1. Al2AsSb (P3m1): PET-OMAD-S (machine-learned potential) (remark: without LO-TO splitting) highest phonon wavenumber at q = 0 (without LO–TO splitting) 344 cm⁻¹
2. B2 RhAl (Pm-3m), -1% uniaxial strain along [110]: PET-OMat-S (machine-learned potential) (remark: without LO-TO splitting) highest phonon wavenumber at q = 0 (without LO–TO splitting) 283 cm⁻¹